| compound | space group | method | remark | result | experimental value |
|---|---|---|---|---|---|
| RuWB$_{4}$ | Pmma | r²SCAN | - | calculated band gap 0.0 eV | - |
| zinc-blende boron phosphide | - | G0W0@r2SCAN | - | calculated excess of the least direct gap over the band gap by G0W0, before the exciton 2.37 eV | - |
| Rb$_{2}$PtF$_{6}$ (rubidium hexafluoroplatinate(IV)) | P$\bar{3}$m1 | r2SCAN0 | - | electronic permittivity 2.26; lowest optical vibration at Γ 75 cm⁻¹; highest vibration at Γ, with the longitudinal shift 632 cm⁻¹ | - |
| KGa2F6 | Fm-3m | r²SCAN | - | energy of formation -2.7 eV per atom | - |
| Be$_{25}$MgTe$_{26}$ | P3 | r²SCAN | - | volume 23 Å³ per atom | - |
| Y$_{2}$LaSi$_{6}$N$_{11}$(110) surface | P4bm | r²SCAN | - | surface energy 2.2 J/m² | - |
| K$_{2}$Ti$_{2}$O$_{5}$ (potassium dititanate) | C2/m | r²SCAN | - | shear modulus 33 GPa; Young's modulus 86 GPa | - |
| PbTiO$_{3}$ (PTO) | P4$_{1}$22 | HSE | without LO-TO splitting | top optical phonon 706 cm⁻¹ | PbTiO3 (tetragonal, P4mm): highest zone-centre phonon 794 cm⁻¹ (single crystal, A1(LO3) mode, Raman) |
| ZnSc$_{2}$B$_{6}$ | Pbam | r²SCAN | - | volume 10 Å³ per atom | - |
| AsP7 | Pm | HSE | - | calculated least direct gap 0.79 eV; density 2.84 g/cm³ | - |
| Ga$_{2}$CuAsS$_{2}$ | I$\bar{4}$m2 | HSE | - | least vertical distance from the electrons' band to the next, near its edge, in HSE06, up to 5 eV 1.70 eV; limited density-of-states mass of the electrons in HSE06 0.16 mₑ | - |
| BiSbAs$_{2}$ | Pm | r2SCAN+rVV10 | - | volume 27 Å³ per atom | - |